DFT results

rhombohedral Ti4CN3 (R-3m) (-3% biaxial strain parallel to (0001)) was studied in GGA-PBEsol, where its ε⊥ (normal to the (0001) plane) equals 1.896 %.
Within HSE03, trigonal YGe2SbTe5 (P3m1) is found to have a calculated band-gap energy of 0.65 eV.